DFT results

r²SCAN gives Lu7Pt16Cu7BeAl (space group Imm2, no. 44) a heat of formation of -0.89 eV/atom.

r²SCAN predicts that Ta5C4N (space group P63/mmc, no. 194) has a heat of formation of -0.77 eV/atom.

HSE gives Mg3Zn3Te4Se2 (space group P-4m2, no. 115) a heat of formation of -0.94 eV/atom.

r2SCAN+rVV10 gives K11Zn8InF28 (space group C2/m, no. 12) a self-trapped hole (STH) binding energy of 1.57 eV and a self-trapped hole level depth of 3.18 eV.